Compound & Symmetry & System & Method & Remark & Lowest resonant phonon-scattering frequency (sharp or broad, from the scattering phase shifts) [THz] \\
\hline
zinc-blende GeSi & F-43m & V on Si's site, ordered model, charge -1, 2 unpaired electrons & HSE06 (partly with r²SCAN force constants) + T-matrix & not checked against measurements; leaves out scattering by the defect's spin or reorientation; from a small supercell, whose images affect the defect strongly; the real, disordered material conducts heat much less well & 2.4 \\
diamond cubic elemental silicon & - & substitutional tellurium (TeSi), neutral & r²SCAN + T-matrix & not checked against measurements; rough, as its electronic state depends on the k-points; sensitive to a small gap between the defect's levels & 2.2 \\